First-principles data

CuAsSe (Pnma, No. 62); HSE06 (remark: doubtful: it includes the strain energy of another functional's geometry); ΔEf: -0.22 eV per atom
Ca3Au2Ga7 (C2/m, No. 12), Hf(Ca) (16-fold site), 1 out of 9; HSE12; density of states N(E) averaged over approximately EF ± 0.4 eV: 0.264 states/eV per atom
fluorite calcium difluoride, (311)-oriented surface, 6.5 Å thick layer; HSEsol; conduction band minimum below the vacuum level: 1.50 eV
potassium tetrafluoropalladate(II) (C2/m, No. 12), (110)-oriented surface, 10.0 Å thick layer; MS1; computed Eg (direct): 2.664 eV
FeCo3 (P-3m1, No. 164), (10-10)-oriented surface, 8.5 Å thick layer; HSE06; net magnetization: 2.14 Bohr magnetons per atom
Ca2RuSi2 (C2/m, No. 12), (010)-oriented surface, 4.3 Å thick layer; r²SCAN; density of states N(E) averaged over approximately EF ± 0.2 eV: 0.661 states/eV per atom
Ti2SnN (P63/mmc, No. 194), (11-20)-oriented surface, 7.8 Å thick layer; PET-OMAD-S (machine-learned potential); surface energy per unit area: 1.73 J/m²
PdAu (Pmma, No. 51), (100)-oriented surface, 7.0 Å thick layer; optB88-vdW; density of states N(E) averaged over approximately EF ± 0.2 eV: 0.961 states/eV per atom
Ca2Au4Zn3Ga (C222, No. 21), Ni(Au) (site 3 of 3), 1 out of 12; r²SCAN; length of lattice vector a: 6.330 Å; b: 6.245 Å; unit-cell parameter c: 10.05 Å; ⟨dNN⟩ (dopant site, 5-fold coordination): 2.345 Å; relative variation of the volume per atom: -0.668 %
SrMnIrP2 (I-4m2, No. 119), (100)-oriented surface, 5.9 Å thick layer; MACE-MPA-0 (machine-learned potential); surface energy per unit area: 1.21 J/m²
TiCu2Al4 (R3m, No. 160), (11-20)-oriented surface, 7.0 Å thick layer; EAM (force field); surface energy per unit area: 1.25 J/m²
VMo8 (I4/mmm, No. 139), (100)-oriented surface, 9.3 Å thick layer; r²SCAN; E_vac − EF: 3.97 eV
Ca2ScPd3As4 (P-4m2, No. 115); r2SCAN+SOC; density of states N(E) averaged over approximately EF ± 0.4 eV: 0.366 states/eV per atom
SrAl3Si (I4mm, No. 107), neutral V(Sr), 45-atom host supercell; LDA; density of states N(E) averaged over approximately EF ± 0.4 eV: 0.354 states/eV per atom
calcium metastannate (Pnma, No. 62), Fe(Sn), 1 out of 8; r2SCAN+rVV10 (remark: doubtful: it includes the strain energy of another functional's geometry); ΔE_sub: 2.02 eV
SiSe2 (P21/c); r2SCAN+D3(BJ); computed largest spacing between adjacent energy levels near the Fermi level: 2.688 eV; computed energy separation between the highest filled and lowest empty states: 2.688 eV [experimental value: SiSe2 (phase not stated): band gap 2.4 eV]
La2InGaO6 (C2/m); HSE06; ΔEf: -2.72 eV per atom
ZrRhAs (F-43m), (110) surface, 10.7 Å film; WC; conduction band minimum below the vacuum level: 3.69 eV
SrPd3CuB (P6/mmm, No. 191), In(Pd), 1 out of 18; r2SCAN+rVV10 (remark: doubtful: it includes the strain energy of another functional's geometry); ΔE_sub: 1.33 eV
hexagonal GaTe (P63/mmc), Mn substituting for Te, 1 in 16; HSE06+D3(BJ) (remark: doubtful: it includes the strain energy of another functional's geometry); ΔE_sub: 2.53 eV
La3Co2In4 (P3, No. 143); PBEsol; density of states N(E) averaged over approximately EF ± 0.4 eV: 0.823 states/eV per atom
Ni2AuSn4 (R-3m), Cd substituting for Au, 1 in 4; r2SCAN+SOC; density of states N(E) averaged over approximately EF ± 0.4 eV: 0.366 states/eV per atom
AgAuN2O6 (P2); SCAN+rVV10 (remark: doubtful: it relaxed to a cell whose proportions differ from the given one's by over 8%); CBM effective mass: 2.62 m0
Sc2C3N6 (R-3c, No. 167), Pb(Sc), 1 out of 8; LDA; computed largest spacing between adjacent energy levels near the Fermi level: 2.168 eV; computed energy separation between the highest filled and lowest empty states: 0.046 eV
Mg4Ga2BiSbN8 (Pm); PBEsol; Hill-averaged shear modulus GH: 60.71 GPa; Hill-averaged Young's modulus: 157.3 GPa; ω_max(Γ) of the simulation cell: 679.5 cm⁻¹; energy relative to the composition-weighted average of Mg2GaSbN4 and Mg2GaBiN4 in their Pmc21 forms: 1.483 meV per atom; ν_VRH: 0.295; polycrystalline longitudinal sound velocity: 6.269 km s⁻¹
NbIr8 (I4/mmm, No. 139), neutral V(Ir) (next to 10 Ir and 2 Nb), 27-atom cell, Nb-rich growth conditions; r²SCAN; formation energy E_f: 1.96 eV
BaMgAsF (P4/nmm, No. 129); HSE06; atomic volume: 23.3 Å³ per atom
HfVS2Se2, In(V) in a sheet, 1 out of 6; PBEsol (remark: doubtful: the cells may be in different spin or electronic states, so their differences needn't come from the stated change); ΔE_sub: 1.41 eV
Ba2Ag4BiAs3 (P-4m2, No. 115), neutral Bi(As) (5-fold site), pure-element reservoirs, 30-atom supercell; PBEsol; formation energy E_f: 0.52 eV
Rb2TaF2Br4 (C2/m, No. 12), (110)-oriented surface, 11.9 Å thick layer; HSE06; density of states N(E) averaged over approximately EF ± 0.2 eV: 0.497 states/eV per atom
MgSc5Cu4Ni2 (Cm); PET-OMat-S (machine-learned potential); atomic volume: 16.5 Å³ per atom
Ta5V2C7 (R-3m, No. 166); r2SCAN+SOC; ΔEf: -0.67 eV per atom